Computed values

At the PBEsol level, tetragonal PbSr4S5 in I4/mmm shows a hole effective mass mh* harmonically averaged over directions of 0.224 m_0, a modulus of rigidity (Hill average) of 33.07 GPa, a VRH Young's modulus of 82.54 GPa, a second-order elastic constant C11 of 97.99 GPa and a second-order elastic constant C12 of 47.61 GPa.